Computed values

Q: What does SevenNet-0 (machine-learned potential) give for neutral V_O (next to 1 Sn and 1 Ti) in trigonal Ba3Ti2SnO9 (P-3m1, trigonal) (30-atom cell, from the pure elements)?
A: The formation energy is 3.6 eV.

Task: estimate the DFT-LDA result for neutral Zr_Cu in orthorhombic Sc2ZrNiCu2Al3 (Amm2, orthorhombic) (36-atom cell, from the pure elements) (remark: doubtful: it includes the strain energy of another functional's geometry).
Answer: formation energy 2.0 eV

Q: What does r2SCAN meta-GGA give for a neutral Y vacancy in Y2Sc2CSb2 (I4/mmm) (35-atom cell, from the pure elements)?
A: The formation energy is 1.9 eV.

Task: estimate the r2SCAN meta-GGA result for neutral Nb_i in triclinic Mg2Nb2O7 (P-1, triclinic) (44-atom cell, from the pure elements).
Answer: formation energy 2.2 eV

Task: estimate the r2SCAN meta-GGA result for a neutral C vacancy in GeSi4C (Imm2) (30-atom cell, from the pure elements).
Answer: formation energy 1.5 eV

Q: What does HSE06 hybrid DFT give for neutral V_Te in trigonal ZrPtS3Te (P3m1, trigonal) (24-atom cell, from the pure elements) (remark: doubtful: it includes the strain energy of another functional's geometry)?
A: The formation energy is 1.9 eV.

Q: What does HSE06+D3(BJ) give for neutral V_Hf (site 3 of 4) in trigonal ordered HfSe1.5Te0.5 (P3m1, trigonal) (36-atom cell, from the pure elements) (remark: doubtful: it includes the strain energy of another functional's geometry)?
A: The formation energy is 5.3 eV.

Task: estimate the r2SCAN meta-GGA result for a neutral In vacancy (7-fold site) in Ba3Mg2In7 (C2/m) (36-atom cell, from the pure elements).
Answer: formation energy 1.1 eV

Q: What does DFT (PBEsol) give for a neutral Ti-on-Ru antisite in Ti2Ru (Cmcm) (36-atom cell, Ti-rich)?
A: The formation energy is 0.4 eV.

Q: What does optB86b-vdW give for neutral Ge_Sn (site 2 of 2) in trigonal Sn2GeS3Se3 (P3m1, trigonal) (36-atom cell, from the pure elements) (remark: doubtful: it includes the strain energy of another functional's geometry)?
A: The formation energy is 0.7 eV.

Q: What does PET-OMat-S (machine-learned potential) give for a neutral Ga vacancy in ScNi4Ga (F-43m) (24-atom cell, from the pure elements)?
A: The formation energy is 2.0 eV.

Q: What does PET-OMat-S (machine-learned potential) give for neutral V_Co (next to 6 Co, 1 Cu and 7 Ti) in rhombohedral Ti3Co4Cu (R-3m, rhombohedral) (32-atom cell, from the pure elements)?
A: The formation energy is 1.4 eV.

Task: estimate the DFT-LDA result for a neutral Ni-on-Ru antisite in RuPt2NiAl4 (I4/mmm) (32-atom cell, from the pure elements) (remark: doubtful: it includes the strain energy of another functional's geometry).
Answer: formation energy 0.6 eV

Q: What does SevenNet-l3i5 (machine-learned potential) give for a neutral In-on-Se antisite (3-fold site) in Ir4InSe8 (I-4m2) (26-atom cell, from the pure elements)?
A: The formation energy is 0.7 eV.

Task: estimate the r2SCAN+D3(BJ)-ATM result for neutral V_Zr (next to 6 N) in triclinic Zr7C2N5 (P-1, triclinic) (28-atom cell, from the pure elements) (remark: doubtful: it includes the strain energy of another functional's geometry).
Answer: formation energy 3.4 eV

Q: What does DFT (PBEsol) give for a neutral Ca vacancy in Ca4InSb (P4/mmm) (24-atom cell, from the pure elements)?
A: The formation energy is 1.7 eV.

Q: What does DFT (PBEsol) give for neutral V_Mo in monoclinic Mo2Si3C5 (Cm, monoclinic) (30-atom cell, from the pure elements)?
A: The formation energy is 2.5 eV.

Task: estimate the r2SCAN meta-GGA result for neutral Ga_Zn in triclinic ordered Mg0.75Zn0.25Ga (P-1, triclinic) (32-atom cell, from the pure elements).
Answer: formation energy -0.1 eV

Q: What does rVV10 give for neutral V_C in trigonal ZnC (P-3m1, trigonal) (36-atom cell, C-rich) (remark: doubtful)?
A: The formation energy is 5.9 eV.

Task: estimate the DFT (PBEsol) result for neutral V_Sc in rhombohedral Sc3Hf5N8 (R-3m, rhombohedral) (32-atom cell, from the pure elements).
Answer: formation energy 3.9 eV

Task: estimate the r2SCAN meta-GGA result for neutral N_i in tetragonal TiTaAl4 (I-4m2, tetragonal) (24-atom cell, from the pure elements).
Answer: formation energy -0.7 eV

Q: What does r2SCAN meta-GGA give for a neutral Ca-on-Ti antisite in CaTi2Ir2 (I4/mmm) (25-atom cell, from the pure elements)?
A: The formation energy is 2.0 eV.

Task: estimate the r2SCAN meta-GGA result for a neutral Ag vacancy (site 3 of 7) in AuAg14Bi (Amm2) (32-atom cell, from the pure elements).
Answer: formation energy 0.6 eV

Q: What does PET-MAD-S 1.6 (machine-learned potential) give for neutral Rh_V (site 1 of 2) in tetragonal TaV5Rh2 (P-4m2, tetragonal) (32-atom cell, from the pure elements)?
A: The formation energy is -0.4 eV.

Q: What does HSE06 hybrid DFT give for neutral V_C (site 3 of 3) in monoclinic Ti6C5F (C2/m, monoclinic) (36-atom cell, from the pure elements) (remark: doubtful: it includes the strain energy of another functional's geometry)?
A: The formation energy is 2.0 eV.

Task: estimate the r2SCAN+SOC result for neutral V_Cd (next to 4 Te) in orthorhombic ordered CdS0.4Te0.6 (Imm2, orthorhombic) (30-atom cell, from the pure elements) (remark: doubtful: it includes the strain energy of another functional's geometry).
Answer: formation energy 2.7 eV

Q: What does DFT-LDA give for a neutral Rb-on-K antisite in RbK2Bi (Fm-3m) (32-atom cell, from the pure elements) (remark: doubtful: it includes the strain energy of another functional's geometry)?
A: The formation energy is 0.0 eV.

Q: What does r2SCAN+SOC give for neutral V_Y in rhombohedral YRh4Ga2Al (R-3m, rhombohedral) (32-atom cell, from the pure elements)?
A: The formation energy is 3.1 eV.

Task: estimate the SG4 result for neutral H_i in rhombohedral Y8Si3Te3Se (R-3m, rhombohedral) (30-atom cell, from the pure elements) (remark: doubtful: it includes the strain energy of another functional's geometry).
Answer: formation energy -0.5 eV

Task: estimate the r2SCAN meta-GGA result for neutral Pd_In in tetragonal RhPdIn2 (P4/mmm, tetragonal) (32-atom cell, from the pure elements).
Answer: formation energy 0.3 eV

Q: What does r2SCAN meta-GGA give for neutral V_Al (site 1 of 2) in triclinic HgAl2SeTe3 (P1, triclinic) (35-atom cell, from the pure elements)?
A: The formation energy is 3.0 eV.

Q: What does SevenNet-l3i5 (machine-learned potential) give for neutral V_Sn in tetragonal ScZr3Sn2 (P-4m2, tetragonal) (24-atom cell, from the pure elements)?
A: The formation energy is 3.4 eV.